DFT results

B3LYP-D4/C-PCM with 12 explicit outer waters gives aqueous [Ti(C6H13NO3)(OH)2] (octahedral, singlet, ligand bound by 2 alcohol O, 1 alcohol OH and 1 amine N, protonated at coordinated alcohol O; ligand, in any protonation state: triethanolamine) a mean Ti–O(alcohol) bond length of 1.914 Å, a ⟨r(Ti–N_amine)⟩ of 2.301 Å, a mean Ti–OH bond length (ligand alcohol OH) of 2.339 Å, a ⟨r(Ti–O_OH)⟩ of 1.843 Å, a total number of HBs donated to the outer solvating waters of 3 and a number of hydrogen bonds accepted from outer-sphere water molecules of 5.